* Al4NiCo3 [Im-3m, no. 229]: PBEsol+SOC net moment 0.1 μB/atom